Computed values

Formula & Symmetry & Case & Functional & Remark & Result \\
\hline
NbPd2 & Immm & r2SCAN structure, axes a < b < c & LAK + Boltzmann transport with a constant relaxation time & the same calculation in r2SCAN missed its lab check on Hall coefficients for a constant mean free path; the mean Hall coefficient's sign depends on the scattering that is assumed; so anisotropic that a polycrystal's value can lie far from the mean & ordinary weak-field Hall coefficient at 295 K (negative if electron-like) (field along a) -0.487 ×10⁻¹⁰ m³/C; ordinary weak-field Hall coefficient at 295 K (negative if electron-like) (field along b) -1.37 ×10⁻¹⁰ m³/C; ordinary weak-field Hall coefficient at 295 K (negative if electron-like) (field along c) 0.521 ×10⁻¹⁰ m³/C; ordinary weak-field Hall coefficient at 295 K (negative if electron-like) (averaged over directions) -0.446 ×10⁻¹⁰ m³/C \\
NiSb3 & Im-3 & r2SCAN-relaxed structure & r2SCAN + Boltzmann transport with a constant relaxation time & this method missed its lab check on Hall coefficients for a constant mean free path & ordinary weak-field Hall coefficient at 295 K (negative if electron-like) -3.76 ×10⁻¹⁰ m³/C \\
Y3AlC3 & Pmma & geometry optimized at the r²SCAN level, axis convention b < a < c & PBEsol + Boltzmann transport with a constant mean free path & the same calculation in r2SCAN missed its lab check; without dispersion, so weakly bound layers or chains may lie too far apart; the mean Hall coefficient's sign depends on the scattering that is assumed; so anisotropic that a polycrystal's value can lie far from the mean & ordinary weak-field Hall coefficient at 295 K (negative if electron-like) (field along a) 4.98 ×10⁻¹⁰ m³/C; ordinary weak-field Hall coefficient at 295 K (negative if electron-like) (field along b) -4.38 ×10⁻¹⁰ m³/C; ordinary weak-field Hall coefficient at 295 K (negative if electron-like) (field along c) 2.12 ×10⁻¹⁰ m³/C; ordinary weak-field Hall coefficient at 295 K (negative if electron-like) (averaged over directions) 0.909 ×10⁻¹⁰ m³/C \\
PdSn4 & Ccce & r²SCAN meta-GGA geometry, axes labelled b, a, c from longest to shortest & HSE06 + Boltzmann transport with a constant mean free path & the same calculation in r2SCAN missed its lab check; the mean Hall coefficient's sign depends on the scattering that is assumed & ordinary weak-field Hall coefficient at 295 K (negative if electron-like) (field along a) -2.46 ×10⁻¹⁰ m³/C; ordinary weak-field Hall coefficient at 295 K (negative if electron-like) (field along b) 2.23 ×10⁻¹⁰ m³/C; ordinary weak-field Hall coefficient at 295 K (negative if electron-like) (field along c) -1.66 ×10⁻¹⁰ m³/C; ordinary weak-field Hall coefficient at 295 K (negative if electron-like) (averaged over directions) -0.631 ×10⁻¹⁰ m³/C \\
LaNiC2 & Amm2 & structure optimized with r2SCAN, axes chosen so that c > b > a & r2SCAN + Boltzmann transport with a constant mean free path & this method missed its lab check; a component's sign depends on the scattering that is assumed; so anisotropic that a polycrystal's value can lie far from the mean & ordinary weak-field Hall coefficient at 295 K (negative if electron-like) (field along a) 4.05 ×10⁻¹⁰ m³/C; ordinary weak-field Hall coefficient at 295 K (negative if electron-like) (field along b) -1.56 ×10⁻¹⁰ m³/C; ordinary weak-field Hall coefficient at 295 K (negative if electron-like) (field along c) -0.866 ×10⁻¹⁰ m³/C; ordinary weak-field Hall coefficient at 295 K (negative if electron-like) (averaged over directions) 0.539 ×10⁻¹⁰ m³/C \\
TiAs2 & Pnnm & r2SCAN structure, axes c < a < b & r2SCAN + Boltzmann transport with a constant mean free path & this method missed its lab check; so anisotropic that a polycrystal's value can lie far from the mean & ordinary weak-field Hall coefficient at 295 K (negative if electron-like) (field along a) -5.35 ×10⁻¹⁰ m³/C; ordinary weak-field Hall coefficient at 295 K (negative if electron-like) (field along b) -0.846 ×10⁻¹⁰ m³/C; ordinary weak-field Hall coefficient at 295 K (negative if electron-like) (field along c) -42.2 ×10⁻¹⁰ m³/C; ordinary weak-field Hall coefficient at 295 K (negative if electron-like) (averaged over directions) -16.1 ×10⁻¹⁰ m³/C \\
TaNiGe & Pnma & geometry optimized at the r²SCAN level, axis convention b < a < c & PBEsol + Boltzmann transport with a constant mean free path & the same calculation in r2SCAN missed its lab check; a component's sign depends on the scattering that is assumed & ordinary weak-field Hall coefficient at 295 K (negative if electron-like) (field along a) 3.65 ×10⁻¹⁰ m³/C; ordinary weak-field Hall coefficient at 295 K (negative if electron-like) (field along b) 3.12 ×10⁻¹⁰ m³/C; ordinary weak-field Hall coefficient at 295 K (negative if electron-like) (field along c) 0.356 ×10⁻¹⁰ m³/C; ordinary weak-field Hall coefficient at 295 K (negative if electron-like) (averaged over directions) 2.38 ×10⁻¹⁰ m³/C \\
Ca2AgSi3 & Fmmm & structure optimized with r2SCAN, axes chosen so that c > b > a & PBEsol + Boltzmann transport with a constant mean free path & the same calculation in r2SCAN missed its lab check; the mean Hall coefficient's sign depends on the scattering that is assumed; so anisotropic that a polycrystal's value can lie far from the mean & ordinary weak-field Hall coefficient at 295 K (negative if electron-like) (field along a) -1.44 ×10⁻¹⁰ m³/C; ordinary weak-field Hall coefficient at 295 K (negative if electron-like) (field along b) -18.9 ×10⁻¹⁰ m³/C; ordinary weak-field Hall coefficient at 295 K (negative if electron-like) (field along c) 7.55 ×10⁻¹⁰ m³/C; ordinary weak-field Hall coefficient at 295 K (negative if electron-like) (averaged over directions) -4.27 ×10⁻¹⁰ m³/C \\
Au3In2 & P-3m1 & r2SCAN-relaxed structure & r2SCAN + spin-orbit coupling + Boltzmann transport with a constant relaxation time & the same calculation in r2SCAN missed its lab check on Hall coefficients for a constant mean free path; the lattice has imaginary phonons at 295 K in one or more functionals & ordinary weak-field Hall coefficient at 295 K (negative if electron-like) (field along a) 1.07 ×10⁻¹⁰ m³/C; ordinary weak-field Hall coefficient at 295 K (negative if electron-like) (field along c) 1.14 ×10⁻¹⁰ m³/C; ordinary weak-field Hall coefficient at 295 K (negative if electron-like) (averaged over directions) 1.10 ×10⁻¹⁰ m³/C \\
Mg3Ir & P6_3cm & r2SCAN-relaxed structure & HSE06 + Boltzmann transport with a constant relaxation time & the same calculation in r2SCAN missed its lab check on Hall coefficients for a constant mean free path; the mean Hall coefficient's sign depends on the scattering that is assumed & ordinary weak-field Hall coefficient at 295 K (negative if electron-like) (field along a) 0.186 ×10⁻¹⁰ m³/C; ordinary weak-field Hall coefficient at 295 K (negative if electron-like) (field along c) 3.38 ×10⁻¹⁰ m³/C; ordinary weak-field Hall coefficient at 295 K (negative if electron-like) (averaged over directions) 1.25 ×10⁻¹⁰ m³/C \\
kingstonite (Rh3S4) & C2/m & r2SCAN structure, axes c < a < b & PBEsol + Boltzmann transport with a constant mean free path & the same calculation in r2SCAN missed its lab check; the mean Hall coefficient's sign depends on the scattering that is assumed & ordinary weak-field Hall coefficient at 295 K (negative if electron-like) (averaged over directions) 12.8 ×10⁻¹⁰ m³/C \\
ZrP & Fm-3m & r2SCAN structure & r2SCAN + Boltzmann transport with a constant relaxation time & this method missed its lab check on Hall coefficients for a constant mean free path & ordinary weak-field Hall coefficient at 295 K (negative if electron-like) -2.07 ×10⁻¹⁰ m³/C \\
CsCl-type LiAg & - & - & PBEsol + Boltzmann transport with electron-phonon scattering & the same calculation in r2SCAN missed its lab check on Hall coefficients for a constant mean free path & ordinary weak-field Hall coefficient at 295 K (negative if electron-like) -0.639 ×10⁻¹⁰ m³/C; phonon-limited Hall mobility at 295 K 8.9 cm²/(V s) \\
tetragonal BaNi2As2 & I4/mmm & r2SCAN-relaxed structure & PBEsol + Boltzmann transport with a constant mean free path & the same calculation in r2SCAN missed its lab check; a component's sign depends on the scattering that is assumed; so anisotropic that a polycrystal's value can lie far from the mean & ordinary weak-field Hall coefficient at 295 K (negative if electron-like) (field along a) -0.916 ×10⁻¹⁰ m³/C; ordinary weak-field Hall coefficient at 295 K (negative if electron-like) (field along c) 0.574 ×10⁻¹⁰ m³/C; ordinary weak-field Hall coefficient at 295 K (negative if electron-like) (averaged over directions) -0.419 ×10⁻¹⁰ m³/C \\
MoSi2-type Zr2Pd & I4/mmm & r2SCAN structure & r2SCAN + spin-orbit coupling + Boltzmann transport with a constant relaxation time & the same calculation in r2SCAN missed its lab check on Hall coefficients for a constant mean free path & ordinary weak-field Hall coefficient at 295 K (negative if electron-like) (field along a) 1.91 ×10⁻¹⁰ m³/C; ordinary weak-field Hall coefficient at 295 K (negative if electron-like) (field along c) -2.26 ×10⁻¹⁰ m³/C; ordinary weak-field Hall coefficient at 295 K (negative if electron-like) (averaged over directions) 0.524 ×10⁻¹⁰ m³/C \\
PdBi & P2_1/c & r²SCAN geometry, a < c < b setting & PBEsol + Boltzmann transport with a constant relaxation time & the same calculation in r2SCAN missed its lab check on Hall coefficients for a constant mean free path & ordinary weak-field Hall coefficient at 295 K (negative if electron-like) (averaged over directions) 0.653 ×10⁻¹⁰ m³/C \\
Sc3RuC4 & Immm & structure optimized with r2SCAN, axes chosen so that c > b > a & HSE06 + Boltzmann transport with a constant mean free path & the same calculation in r2SCAN missed its lab check; the lattice has imaginary phonons at 295 K in one or more functionals; the mean Hall coefficient's sign depends on the scattering that is assumed; so anisotropic that a polycrystal's value can lie far from the mean & ordinary weak-field Hall coefficient at 295 K (negative if electron-like) (field along a) -4.94 ×10⁻¹⁰ m³/C; ordinary weak-field Hall coefficient at 295 K (negative if electron-like) (field along b) 2.17 ×10⁻¹⁰ m³/C; ordinary weak-field Hall coefficient at 295 K (negative if electron-like) (field along c) 0.154 ×10⁻¹⁰ m³/C; ordinary weak-field Hall coefficient at 295 K (negative if electron-like) (averaged over directions) -0.869 ×10⁻¹⁰ m³/C \\
SrSn4 & Cmcm & r2SCAN structure, axes a < c < b & HSE06 + Boltzmann transport with a constant mean free path & the same calculation in r2SCAN missed its lab check & ordinary weak-field Hall coefficient at 295 K (negative if electron-like) (field along a) 0.357 ×10⁻¹⁰ m³/C; ordinary weak-field Hall coefficient at 295 K (negative if electron-like) (field along b) 2.02 ×10⁻¹⁰ m³/C; ordinary weak-field Hall coefficient at 295 K (negative if electron-like) (field along c) -0.590 ×10⁻¹⁰ m³/C; ordinary weak-field Hall coefficient at 295 K (negative if electron-like) (averaged over directions) 0.597 ×10⁻¹⁰ m³/C \\
6R-CaGe2 & - & r2SCAN-relaxed structure & r2SCAN + Boltzmann transport with a constant relaxation time & this method missed its lab check on Hall coefficients for a constant mean free path; the mean Hall coefficient's sign depends on the scattering that is assumed & ordinary weak-field Hall coefficient at 295 K (negative if electron-like) (field along a) 60.9 ×10⁻¹⁰ m³/C; ordinary weak-field Hall coefficient at 295 K (negative if electron-like) (field along c) 16.3 ×10⁻¹⁰ m³/C; ordinary weak-field Hall coefficient at 295 K (negative if electron-like) (averaged over directions) 46.0 ×10⁻¹⁰ m³/C \\
Re2N & P63/mmc & r2SCAN structure & r2SCAN + spin-orbit coupling + Boltzmann transport with a constant mean free path & the same calculation in r2SCAN missed its lab check & ordinary weak-field Hall coefficient at 295 K (negative if electron-like) (field along a) -0.988 ×10⁻¹⁰ m³/C; ordinary weak-field Hall coefficient at 295 K (negative if electron-like) (field along c) -2.05 ×10⁻¹⁰ m³/C; ordinary weak-field Hall coefficient at 295 K (negative if electron-like) (averaged over directions) -1.34 ×10⁻¹⁰ m³/C \\
CaGaSn & P6_3/mmc & r2SCAN-relaxed structure & r2SCAN + Boltzmann transport with a constant mean free path & this method missed its lab check; a component's sign depends on the scattering that is assumed & ordinary weak-field Hall coefficient at 295 K (negative if electron-like) (field along a) -40.1 ×10⁻¹⁰ m³/C; ordinary weak-field Hall coefficient at 295 K (negative if electron-like) (field along c) -28.0 ×10⁻¹⁰ m³/C; ordinary weak-field Hall coefficient at 295 K (negative if electron-like) (averaged over directions) -36.0 ×10⁻¹⁰ m³/C \\
CuAu-type NaBi & - & r2SCAN-relaxed structure & r2SCAN + Boltzmann transport with a constant mean free path & this method missed its lab check; without dispersion, so weakly bound layers or chains may lie too far apart; the lattice has imaginary phonons at 295 K in one or more functionals; a component's sign depends on the scattering that is assumed; so anisotropic that a polycrystal's value can lie far from the mean & ordinary weak-field Hall coefficient at 295 K (negative if electron-like) (field along a) 2.59 ×10⁻¹⁰ m³/C; ordinary weak-field Hall coefficient at 295 K (negative if electron-like) (field along c) 0.115 ×10⁻¹⁰ m³/C; ordinary weak-field Hall coefficient at 295 K (negative if electron-like) (averaged over directions) 1.77 ×10⁻¹⁰ m³/C \\
WBe12 & I4/mmm & r2SCAN structure & r2SCAN + spin-orbit coupling + Boltzmann transport with a constant mean free path & the same calculation in r2SCAN missed its lab check; a component's sign depends on the scattering that is assumed & ordinary weak-field Hall coefficient at 295 K (negative if electron-like) (field along a) -0.398 ×10⁻¹⁰ m³/C; ordinary weak-field Hall coefficient at 295 K (negative if electron-like) (field along c) 3.27 ×10⁻¹⁰ m³/C; ordinary weak-field Hall coefficient at 295 K (negative if electron-like) (averaged over directions) 0.825 ×10⁻¹⁰ m³/C \\
B2 CaCd & Pm-3m & - & PBEsol + Boltzmann transport with electron-phonon scattering & the same calculation in r2SCAN missed its lab check on Hall coefficients for a constant mean free path & ordinary weak-field Hall coefficient at 295 K (negative if electron-like) 0.580 ×10⁻¹⁰ m³/C; phonon-limited Hall mobility at 295 K 5.4 cm²/(V s) \\
IrSn4 & I4_1/acd & r2SCAN-relaxed structure & LAK + Boltzmann transport with a constant mean free path & the same calculation in r2SCAN missed its lab check & ordinary weak-field Hall coefficient at 295 K (negative if electron-like) (field along a) 5.13 ×10⁻¹⁰ m³/C; ordinary weak-field Hall coefficient at 295 K (negative if electron-like) (field along c) 2.82 ×10⁻¹⁰ m³/C; ordinary weak-field Hall coefficient at 295 K (negative if electron-like) (averaged over directions) 4.36 ×10⁻¹⁰ m³/C \\
L12 Al3Lu & - & r2SCAN-relaxed structure & r2SCAN + spin-orbit coupling + Boltzmann transport with a constant relaxation time & the same calculation in r2SCAN missed its lab check on Hall coefficients for a constant mean free path & ordinary weak-field Hall coefficient at 295 K (negative if electron-like) -2.61 ×10⁻¹⁰ m³/C \\
W3CoB3 & Cmcm & structure optimized with r2SCAN, axes chosen so that c > b > a & PBEsol + Boltzmann transport with a constant mean free path & the same calculation in r2SCAN missed its lab check; the mean Hall coefficient's sign depends on the scattering that is assumed & ordinary weak-field Hall coefficient at 295 K (negative if electron-like) (field along a) 3.35 ×10⁻¹⁰ m³/C; ordinary weak-field Hall coefficient at 295 K (negative if electron-like) (field along b) 3.44 ×10⁻¹⁰ m³/C; ordinary weak-field Hall coefficient at 295 K (negative if electron-like) (field along c) -2.96 ×10⁻¹⁰ m³/C; ordinary weak-field Hall coefficient at 295 K (negative if electron-like) (averaged over directions) 1.27 ×10⁻¹⁰ m³/C \\
Zr5Sb3Se & P6_3/mcm & r2SCAN-relaxed structure & r2SCAN + Boltzmann transport with a constant mean free path & this method missed its lab check & ordinary weak-field Hall coefficient at 295 K (negative if electron-like) (field along a) -1.29 ×10⁻¹⁰ m³/C; ordinary weak-field Hall coefficient at 295 K (negative if electron-like) (field along c) 8.50 ×10⁻¹⁰ m³/C; ordinary weak-field Hall coefficient at 295 K (negative if electron-like) (averaged over directions) 1.98 ×10⁻¹⁰ m³/C \\
LuPtGe & Pnma & geometry optimized at the r²SCAN level, axis convention b < a < c & PBEsol + Boltzmann transport with a constant relaxation time & the same calculation in r2SCAN missed its lab check on Hall coefficients for a constant mean free path; so anisotropic that a polycrystal's value can lie far from the mean & ordinary weak-field Hall coefficient at 295 K (negative if electron-like) (field along a) 7.05 ×10⁻¹⁰ m³/C; ordinary weak-field Hall coefficient at 295 K (negative if electron-like) (field along b) 0.987 ×10⁻¹⁰ m³/C; ordinary weak-field Hall coefficient at 295 K (negative if electron-like) (field along c) 3.24 ×10⁻¹⁰ m³/C; ordinary weak-field Hall coefficient at 295 K (negative if electron-like) (averaged over directions) 3.76 ×10⁻¹⁰ m³/C \\
Au2TiAl & Fm-3m & - & RPBE + Boltzmann transport with electron-phonon scattering & the same calculation in r2SCAN missed its lab check on Hall coefficients for a constant mean free path; the lattice has imaginary phonons at 295 K in one or more functionals & ordinary weak-field Hall coefficient at 295 K (negative if electron-like) -4.25 ×10⁻¹⁰ m³/C; phonon-limited Hall mobility at 295 K 8.3 cm²/(V s) \\
MgCu2-type BaPd2 & - & r2SCAN-relaxed structure & PBEsol + Boltzmann transport with a constant relaxation time & the same calculation in r2SCAN missed its lab check on Hall coefficients for a constant mean free path; the mean Hall coefficient's sign depends on the scattering that is assumed & ordinary weak-field Hall coefficient at 295 K (negative if electron-like) 8.20 ×10⁻¹⁰ m³/C \\
CrB-type SrGe & Cmcm & r²SCAN meta-GGA geometry, axes labelled b, a, c from longest to shortest & PBEsol + Boltzmann transport with a constant relaxation time & the same calculation in r2SCAN missed its lab check on Hall coefficients for a constant mean free path; so anisotropic that a polycrystal's value can lie far from the mean & ordinary weak-field Hall coefficient at 295 K (negative if electron-like) (field along a) -6.77 ×10⁻¹⁰ m³/C; ordinary weak-field Hall coefficient at 295 K (negative if electron-like) (field along b) 11.4 ×10⁻¹⁰ m³/C; ordinary weak-field Hall coefficient at 295 K (negative if electron-like) (field along c) -9.16 ×10⁻¹⁰ m³/C; ordinary weak-field Hall coefficient at 295 K (negative if electron-like) (averaged over directions) -1.51 ×10⁻¹⁰ m³/C \\